Crystal & Space group & Theory & Unscreened plasma energy of free electrons [eV] & Least unscreened plasma energy over polarisations [eV] & Lowest plasmon [eV] & Plasmonic quality −ε1/ε2 at 633 nm & Sunlight absorbed by an opaque piece [%] & Daylight through a 10 nm film [%] \\
\hline
Ca2 Rh12 Si7 & P-3, No. 147 & DFT (r2SCAN) & 2.81 & 2.57 & 18.46 & 0.15 & 41 & 24 \\